{"formula": "Nb", "sg": "Im-3m", "case": "+0.8% biaxial strain in the (110) plane", "xc": "rev-vdW-DF2", "density of states N(E) averaged over approximately EF ± 0.2 eV [states/eV per atom]": 1.587, "average vF [10⁵ m/s]": 5.391, "strain energy [meV/atom]": 0.920, "mean in-plane stress σ∥ (positive = tensile) [GPa]": 1.027}
{"formula": "YCo2In", "sg": "P63/mmc", "xc": "r²SCAN", "density of states N(E) averaged over approximately EF ± 0.2 eV [states/eV per atom]": 0.935, "degree of spin polarisation around EF [%]": -36.96, "maximum local spin moment [Bohr magnetons]": 1.471}